Computed values

With r2SCAN, we obtain for a (101̄0)-oriented surface of hexagonal YZn₅ in P6/mmm (half a layer of Zn termination above 2 Zn and, on the other side, half a layer of Zn termination above YZn) an averaged surface energy E_surf of 1.39 J m-2 and an azimuthally averaged mean surface stress (tensile > 0) of 1.0 N/m.
With r2SCAN, we obtain for the (11-1) surface of ZnPdGaO4 in C2/m (ending in 2 O over PdGa and, on the other side, ending in Zn over PdGaO4) an averaged surface energy E_surf of 0.92 J m-2 and an azimuthally averaged mean surface stress (tensile > 0) of 2.6 N/m.
Calculations on a (100)-oriented surface of monoclinic Br₄CeLa in P2/m (Br termination above Ce and, on the other side, Br termination above La) with r2SCAN+rVV10 yield an averaged surface energy E_surf of 0.33 J m-2 and an azimuthally averaged mean surface stress (tensile > 0) of -0.7 N/m.
With r2SCAN, we obtain for a (101)-oriented surface of tetragonal Cu₂HgSe₄Si in I4̄2m (half a layer of Hg termination above Se) an averaged surface energy E_surf of 0.37 J m-2 and an azimuthally averaged mean surface stress (tensile > 0) of -0.2 N/m.
With r2SCAN, we obtain for a (0001)-oriented surface of rhombohedral Al₂Ca₃Pt₇ in R3̄m (Pt termination above Ca and, on the other side, Ca termination above 3 Pt) an averaged surface energy E_surf of 1.36 J m-2 and an azimuthally averaged mean surface stress (tensile > 0) of 1.6 N/m.
With r2SCAN, we obtain for a (0001)-oriented surface of trigonal C₂Sc₃Sn₂Zr in P3m1 (Sn termination above Zr and, on the other side, Sc termination above C, Sc, Sn and Sc) an averaged surface energy E_surf of 1.74 J m-2 and an azimuthally averaged mean surface stress (tensile > 0) of 1.0 N/m.
Calculations on a (111)-oriented surface of AlCu₂Mn Heusler alloy in Fm3̄m (half a layer of Cu termination above Mn and, on the other side, half a layer of Cu termination above Al) with r2SCAN yield an averaged surface energy E_surf of 1.87 J m-2 and an azimuthally averaged mean surface stress (tensile > 0) of 1.4 N/m.
Calculations on the (011) surface of TeS in P1 (ending in half a plane of Te over S) with r2SCAN+rVV10 yield an averaged surface energy E_surf of 0.27 J m-2 and an azimuthally averaged mean surface stress (tensile > 0) of 0.3 N/m.
Calculations on the (110) surface of MgHg2CdS4 in I-42m (ending in Hg2S2 over MgCdS2 and, on the other side, ending in MgCdS2 over Hg2S2) with r2SCAN+rVV10 yield an averaged surface energy E_surf of 0.52 J m-2, an energy of filled surface states above the top of the valence band of 0.18 eV and an azimuthally averaged mean surface stress (tensile > 0) of 0.2 N/m.
With r2SCAN, we obtain for a (001)-oriented surface of tetragonal GaMg₃Sc₄ in P4/mmm (Sc termination above Ga and, on the other side, Mg termination above Sc) an averaged surface energy E_surf of 1.11 J m-2 and an azimuthally averaged mean surface stress (tensile > 0) of 1.3 N/m.
With r2SCAN, we obtain for a (001)-oriented surface of tetragonal Hf₂NiRuSb₂ in I4̄2d (Ru (out of NiRu) termination above Hf₂Sb₂ and, on the other side, Ni (out of NiRu) termination above Hf₂Sb₂) an averaged surface energy E_surf of 1.90 J m-2 and an azimuthally averaged mean surface stress (tensile > 0) of 1.2 N/m.
Calculations on a (111)-oriented surface of cubic Ga₃RuY in Pm3̄m (3 Ga termination above Ga and, on the other side, 3 Y termination above 3 Ga) with r2SCAN yield an averaged surface energy E_surf of 1.53 J m-2 and an azimuthally averaged mean surface stress (tensile > 0) of 1.5 N/m.
With r2SCAN, we obtain for a (001)-oriented surface of tetragonal Nb₂PtRh in I4/mmm (RhPt termination above 2 Nb and, on the other side, 2 Nb termination above RhPt) an averaged surface energy E_surf of 2.76 J m-2 and an azimuthally averaged mean surface stress (tensile > 0) of 2.4 N/m.
With r2SCAN, we obtain for a (001)-oriented surface of tetragonal ordered ZnGe₀.₅Si₀.₅P₂ in I4̄ (half a layer of ZnGe termination above 2 P) an averaged surface energy E_surf of 1.18 J m-2, a surface LUMO depth below the bulk conduction band minimum of 0.86 eV and an azimuthally averaged mean surface stress (tensile > 0) of 0.8 N/m.
With r2SCAN, we obtain for the (101) surface of HoPd2Ge2 in I4/mmm (ending in Ho over Pd and, on the other side, ending in Pd over Ge) an averaged surface energy E_surf of 1.33 J m-2 and an azimuthally averaged mean surface stress (tensile > 0) of 0.9 N/m.
With r2SCAN, we obtain for a (110)-oriented surface of cubic Co₄MgTi in F4̄3m (MgTiCo₂ termination above 2 Co and, on the other side, 2 Co termination above MgTiCo₂) an averaged surface energy E_surf of 2.22 J m-2 and an azimuthally averaged mean surface stress (tensile > 0) of 1.0 N/m.